Calculated properties

optB88-vdW//rev-vdW-DF2 gives NBN adsorbed on Ir(211) (remark: the same calculation in rev-vdW-DF2 missed its lab check) a formation energy referenced to gas-phase NH3, BH3 and H2 of -0.64 eV.
optB88-vdW//rev-vdW-DF2 predicts that CH3CC adsorbed on Mo(321) (remark: the same calculation in rev-vdW-DF2 missed its lab check) has a formation energy referenced to gas-phase CH4 and H2 of 1.65 eV.
r2SCAN+rVV10//rev-vdW-DF2 gives Rh(cyclo[CH2CHCHCHCHCH])(MeCp) adsorbed on Rh(211) (remark: the same calculation in rev-vdW-DF2 missed its lab check; a bond is so stretched that an adsorbate may be little more than its pieces; the slab's lower magnetic state isn't used) an E_form (ref. Rh(s), CH4(g), H2(g)) of 9.35 eV.
HSE06 (relaxed in HSE06) predicts that amorphous InGaZnO4 with one O atom replaced by N (E_F at CBM, vs. ½N2 and ½O2, original O-site coordination: 1 Ga (1.82 Å) + 2 In (2.10, 2.11 Å)) (remark: a learned potential made the glass; not checked against measurements, and a related check on crystals missed; one site in one model) has a charged-state formation energy (q = +1) of 5.89 eV, a charged-state formation energy (q = 0) of 4.50 eV and a charged-state formation energy (q = -1) of 4.30 eV.
RPBE//rev-vdW-DF2 gives the CH/Ru(10-15) adsorption system (remark: the same calculation in rev-vdW-DF2 missed its lab check) a formation energy referenced to gas-phase CH4 and H2 of 0.87 eV.